IrPtSi2 in P21/m, +1.5% biaxial strain parallel to (100); DFT (PBEsol); maximum first-shell bond length around iridium: 3.051 Å; out-of-plane strain ε⊥ for the (100) orientation: -0.835 %
ordered W0.5Mo0.5O3 in P21/m; PET-MAD-S 1.6 (machine-learned potential); volume: 14.1 Å^3/atom
SnGe3S2Se2 in Pm; HSE06@PBE; computed smallest direct gap: 1.561 eV
zinc-blende Sn0.5Ge0.5, P = 2 GPa; DFT-LDA (remark: without LO-TO splitting); highest-frequency Γ mode without LO–TO splitting: 249 cm^-1
epsilon-FeSi in P213; DFT-LDA; volume: 10.5 Å^3/atom
α-PbO2-type TiO2, uniaxially strained by +1% along [001], zero transverse strain; Buckingham (force field); total energy per atom referenced to zero strain: 1.186 meV per atom; tension-positive uniaxial stress: 3.752 GPa
KNaCr2Se4 in C2/m, AFM, alternating (100) planes; DFT (PBEsol); density ρ: 4.669 g/cm3; mean nearest-neighbor separation: 2.660 Å
TaSnS3Se, ultrathin sheet, under an in-plane biaxial strain of +2%; DFT-LDA (remark: doubtful); vacuum work function: 5.58 eV
Mn2FePd9 in P4/mmm; DFT (PBEsol) (remark: doubtful: it includes the strain energy of another functional's geometry); formation energy: -0.13 eV per atom
ordered MgS0.625Se0.375 in P3m1; WC; conduction-band effective mass: 0.23 m0
Sb2Te2S in R3m; rev-vdW-DF2; second-order elastic constant C33: 56.71 GPa; second-order elastic constant C44: 38.47 GPa; Poisson's ratio (Voigt–Reuss–Hill average): 0.253
m-HfO2; DFT (PBE); εs: 18.7 [experimental value: static permittivity = 17 (monoclinic)]
PbB2SnO6 in R-3; DFT (PBEsol); volume: 12.1 Å^3/atom
chalcopyrite ZnGeP2 in I-42d; RPBE (remark: doubtful); conduction-band effective mass: 0.37 m0
Sr2SnTiO6 in P4/mmm; MACE-MPA-0 (machine-learned potential); volume: 13.0 Å^3/atom
Ti2V2Si3Ge in Pm, -2.4% uniaxial strain along [100]; PW91; mean density of states in a window of roughly ±0.2 eV centred on EF: 0.707 states/eV per atom
TeSe2 in P43212, +2% biaxial strain in the (110) plane, other dimensions held; DFT (PBEsol); conduction-band effective mass: 0.27 m0
TiNbN2 in P4/mmm, +2% uniaxial deformation along [100]; DFT (PBE); mean density of states in a window of roughly ±0.2 eV centred on EF: 0.477 states/eV per atom; average Fermi velocity: 7.613 10⁵ m/s; tension-positive uniaxial stress: 5.864 GPa
ScGaAl2N4 in P4/mmm; SCAN; volume: 9.4 Å^3/atom
LiAg2Ge in Fm-3m, same cell size and shape as LiAg2In; DFT (PBE); mean nearest-neighbor separation: 2.876 Å; average Ge-site bond length (8 nearest neighbors): 2.876 Å
Zn2SnSiO6 in R3, +3% biaxial strain parallel to (11-20); DFT (PBEsol); total energy per atom referenced to zero strain: 17.89 meV per atom; half-trace of the in-plane stress tensor (compression negative): 9.519 GPa
GeSb2Se2Te2 in R-3m, -1.5% biaxial strain parallel to (0001); r2SCAN meta-GGA; a-axis length: 4.092 Å; lattice constant c: 38.98 Å; density ρ: 6.429 g/cm3; mean nearest-neighbor separation: 2.891 Å; smallest first-neighbour distance of germanium: 2.789 Å; maximum first-shell bond length around germanium: 2.789 Å
In2GaAlO6 in P-6m2, -0.8% uniaxial deformation along [0001]; DFT (PBE); average lateral strain: 0.249 %
B2O3 in R-3c, +3% biaxial strain parallel to (0001); rev-vdW-DF2; total energy per atom referenced to zero strain: 16.80 meV per atom; half-trace of the in-plane stress tensor (compression negative): 8.814 GPa